Calculated properties

| formula | case | method | remark | result |
|---|---|---|---|---|
| clean Ru(0001) | reaction Ta(NMe2)5 → C10H29N5Ta* + H* (by C-H scission; Ta(NMe2)5 = pentakis(dimethylamido)tantalum) at a full inhibitor layer of acetic acid (bound by AcOH → C2H3O2* + ½ H2; 7.6 per nm²), less one molecule per cell,, supercell area of 1.57 nm² | rev-vdW-DF2//r2SCAN+rVV10 | not checked against measurements | apparent activation energy relative to the separated reactants 1.68 eV; surface reaction barrier starting from the adsorbed state 2.20 eV; inhibitor-induced shift in transition-state energy (inhibited minus uninhibited surface, each at its best site) 3.14 eV |
| bare TiN(100) slab | reaction C4H9S* + H2 → BuSH + H* at a full inhibitor layer of butanethiol (bound by BuSH → C4H9S* + ½ H2; 5.6 per nm²), supercell area of 1.78 nm² | r2SCAN+rVV10 | this method missed its lab check on layers' densities and losses; a higher saddle may lie on the way; an unconfirmed saddle | apparent activation energy relative to the separated reactants 0.60 eV; largest barrier from any local minimum along the path 0.20 eV |
| a-SiO$_{2}$ with a surface OH coverage of 4.1 per nm² | reaction O-[C4H12NSi]* + Ru(dmpd)2 → O-Ru(dmpd)* + [C4H12NSi]dmpd (Ru(dmpd)2 = bis(2,4-dimethylpentadienyl)ruthenium) at a full inhibitor layer of bis(dimethylamino)dimethylsilane (bound by SiMe2(NMe2)2 + H* → SiC4H12N* + C2H7N; 2.1 per nm²), supercell area of 1.45 nm² | r2SCAN+rVV10 | not checked against measurements; a higher saddle may lie on the way; a spectator ligand has slipped on or left its metal; one patch of a glass that a learned potential made; the slab has a lower form | apparent activation energy relative to the separated reactants 3.76 eV; surface reaction barrier starting from the adsorbed state 4.63 eV |
| amorphous Al2O3 with 7.2 OH per nm² | reaction O-H* + Mo(PhEt)2 → O-Mo(PhEt)(PhEt·H)* (Mo(PhEt)2 = bis(ethylbenzene)molybdenum) at a full inhibitor layer of (dimethylamino)trimethylsilane (bound by SiMe3(NMe2) + H* → SiC3H9* + C2H7N; 2.7 per nm²), less one molecule per cell,, 1.11 nm² cell | rev-vdW-DF2//r2SCAN+rVV10 | not checked against measurements; one patch of a glass that a learned potential made; the slab has a lower form | apparent activation energy relative to the separated reactants 0.89 eV; inhibitor-induced shift in transition-state energy (inhibited minus uninhibited surface, each at its best site) 0.43 eV; energy change of reaction from isolated reactants to adsorbed products 0.31 eV |